Simulation summary

formula; system; functional; remark; result
fluorinated monoclinic HfO2(-111) surface (18.3 F/nm²); "surface Hf atom (bonded to 3 O and 4 F, and to N of the adsorbate; 1.8 Å below the adsorbate-free surface's top heavy atom) beside intact adsorbed NMe3, adsorbed at an areal density of 0.76/nm²"; r2SCAN on r2SCAN+rVV10 geometries; "the surface is metastable, as it has a lower form; a bond of the surface opens"; "ground-state Bader charge of Hf 2.71 e; Bader atomic charge q(Hf) in the core-hole final state, hole charge counted 2.83 e"
β-Si3N4(0001) with 6.0 NH2 and 6.0 NH per nm²; "Hf atom (in Cl5H5HfN3Si2; bonded to 3 N, and to 4 N of the surface) of the adsorbed product of the step Hf-N-H* + Si2Cl6 → Hf-N-Si(SiCl3)Cl2* + HCl (earlier: HfCl4 binds at N-H and loses Cl as HCl, then NH3 replaces the grafted group's Cl with NH2, releasing HCl (three times); SiCl3 = trichlorosilyl), coverage 0.67 per nm²"; r2SCAN on r2SCAN+rVV10 geometries; the product may have lower forms; "ground-state Bader charge of Hf 2.49 e; Bader atomic charge q(Hf) in the core-hole final state, hole charge counted 2.52 e; Bader electron gain ΔN of the adsorbate in response to core ionization (overestimates the transferred charge) 0.49"